Calculated properties

formula; case; functional; remark; CQ(⁴⁷Ti) [MHz]
rutile TiO2; tungsten substituting for titanium (W_Ti), charge 0, spin 1, about Cs symmetry, nucleus: Ti with 6 O at 1.93 to 2.00 Å, 3.56 Å from the atom with the most spin; DD-PBE0 on HSE06 geometries; not checked against measurements; -8.56